Calculated properties

NaYMg2S4 (space group P2/c) by HSE06 => theoretical minimum direct band gap 3.63 eV, theoretical electronic band gap Eg with SOC included 3.56 eV